c-indium(III) oxide, Zn_In–Hf_In, charge 0, on the In site with 6 O at 2.13 to 2.23 Å and the In site with 6 O at 2.18 Å, atom: Zn with 6 O at 2.11 to 2.34 Å, part of the defect; r²SCAN; Bader charge of Zn (ground state) 1.36 e